Relaxed structures from a DFT study of AlMe2(OiPr) adsorbed on fluorinated rutile TiO2(110), with 5.2 terminal F and 5.2 bridging F per nm²

They can include metastable forms and reference structures, such as a clean host or a free molecule. Learned potentials proposed many of the starting structures, and made any amorphous part.

A slab (AlC5F12H25O73Ti36, net moment 1 μB), relaxed in r2SCAN+rVV10 with the first 54 atoms held:
152
Lattice="10.9719 0 0 3.3121 10.4601 0 0 0 35" pbc="T T F"
H 0.694 0.504 5
H 3.074 2.247 5
H 5.455 3.991 5
H 7.835 5.734 5
H 10.216 7.477 5
H 12.597 9.221 5
H 6.2 1.511 5.433
O 2.484 1.582 5.391
O 4.865 3.325 5.391
H 8.581 3.255 5.433
H 10.962 4.998 5.433
O 7.245 5.068 5.391
H 2.371 6.741 5.433
O 9.626 6.812 5.391
H 4.751 8.485 5.433
O 12.007 8.555 5.391
H 7.132 10.228 5.433
O 3.415 10.299 5.391
O 6.676 0.872 6.001
O 9.057 2.615 6.001
O 11.438 4.358 6.001
O 2.846 6.102 6.001
O 5.227 7.845 6.001
O 7.608 9.588 6.001
Ti 0 0 7.27
Ti 5.486 0 7.27
O 9.032 0.152 7.27
O 4.321 1.591 7.27
Ti 2.381 1.743 7.27
Ti 7.867 1.743 7.27
O 11.413 1.895 7.27
O 6.701 3.335 7.27
Ti 4.761 3.487 7.27
Ti 10.247 3.487 7.27
O 2.821 3.639 7.27
O 9.082 5.078 7.27
Ti 1.656 5.23 7.27
Ti 7.142 5.23 7.27
O 5.202 5.382 7.27
O 11.463 6.821 7.27
Ti 4.037 6.973 7.27
Ti 9.523 6.973 7.27
O 7.583 7.125 7.27
O 2.871 8.565 7.27
Ti 6.417 8.717 7.27
Ti 11.903 8.717 7.27
O 9.963 8.869 7.27
O 5.252 10.308 7.27
O 6.676 0.872 8.538
O 9.057 2.615 8.538
O 11.438 4.358 8.538
O 2.846 6.102 8.538
O 5.227 7.845 8.538
O 7.608 9.588 8.538
O 2.41 1.727 9.303
O 4.789 3.473 9.308
O 7.167 5.213 9.319
O 9.549 6.956 9.318
O 11.925 8.699 9.309
O 3.334 10.439 9.305
Ti 1.216 0.854 10.437
O 8.628 0.713 10.531
Ti 6.688 0.864 10.468
O 11.012 2.452 10.509
Ti 9.08 2.591 10.463
Ti 3.675 2.668 10.53
O 2.419 4.201 10.531
Ti 11.461 4.335 10.462
O 4.797 5.947 10.54
Ti 2.861 6.095 10.465
Ti 8.359 6.082 10.526
O 7.176 7.692 10.538
Ti 5.246 7.828 10.469
O 9.558 9.434 10.541
Ti 13.03 9.518 10.533
Ti 7.628 9.571 10.468
O 4.754 1.004 10.563
O 7.148 2.744 10.574
O 9.527 4.481 10.572
O 11.902 6.224 10.575
O 3.313 7.982 10.562
O 5.688 9.725 10.562
Ti 6.013 4.375 10.665
Ti 10.696 7.804 10.663
O 4.771 3.475 11.848
O 11.928 8.714 11.848
O 0.019 0.037 11.861
O 2.353 1.747 11.856
O 7.162 5.225 11.859
O 9.535 6.965 11.857
O 6.709 0.836 12.531
O 9.133 2.554 12.538
O 11.48 4.271 12.535
O 2.887 6.072 12.528
O 5.252 7.81 12.529
O 7.644 9.561 12.527
Ti 2.497 1.717 13.658
Ti 7.886 1.72 13.726
Ti 10.225 3.522 13.711
Ti 1.683 5.215 13.708
Ti 4.09 6.918 13.72
Ti 6.439 8.701 13.715
Ti 3.318 10.353 13.665
Ti 8.85 10.402 13.715
O 4.358 1.536 13.824
O 6.75 3.277 13.804
O 9.132 5.027 13.81
O 5.208 5.377 13.847
O 11.514 6.765 13.797
O 7.59 7.127 13.832
O 2.927 8.522 13.829
O 9.982 8.873 13.839
O 5.294 10.268 13.789
O 9.062 0.143 13.865
O 2.833 3.619 13.853
Ti 9.54 6.964 13.941
Ti 4.8 3.461 13.986
Ti 7.161 5.218 13.951
Ti 11.931 8.68 13.988
O 11.422 1.89 14.178
F 6.699 0.849 15.044
F 11.463 4.37 15.047
F 2.867 6.075 15.041
F 5.252 7.831 15.043
F 7.629 9.567 15.039
F 9.05 2.611 15.053
F 4.801 3.431 15.742
F 7.194 5.18 15.708
F 9.567 6.936 15.7
F 11.949 8.653 15.741
F 2.384 1.644 15.76
F 3.449 10.439 15.777
Al 0.68 1.594 16.015
H 5.798 9.706 17.109
H 10.279 5.004 17.214
H 4.296 1.018 17.336
O 10.976 2.383 17.293
H 1.808 4.426 17.257
H 8.206 9.898 17.84
C 4.173 0.224 18.074
C 6.064 10.137 18.077
C 1.647 3.911 18.207
H 9.152 4.03 18.17
C 10.154 4.461 18.152
H 2.022 0.458 18.316
H 2.38 3.105 18.293
C 11.201 3.373 18.289
H 5.937 9.35 18.822
H 4.44 0.635 19.049
H 1.834 4.625 19.011
H 10.239 5.178 18.971
H 11.068 2.87 19.255

The free adsorbate (AlC5H13O), relaxed in r2SCAN+rVV10:
20
AlC5H13O
Al 1.435 -0.171 -0.009
C 2.981 0.587 -0.906
H 3.68 1.027 -0.188
H 2.702 1.371 -1.612
H 3.546 -0.173 -1.453
C 1.489 -1.764 1.111
H 2.362 -1.776 1.769
H 1.563 -2.665 0.493
H 0.6 -1.882 1.735
C -2.048 -0.601 -0.724
C -1.351 0.361 0.224
C -2.101 1.674 0.352
O -0.043 0.631 -0.248
H -3.066 -0.815 -0.391
H -1.503 -1.546 -0.783
H -2.093 -0.166 -1.725
H -1.296 -0.11 1.219
H -1.575 2.35 1.026
H -2.172 2.155 -0.626
H -3.11 1.513 0.737
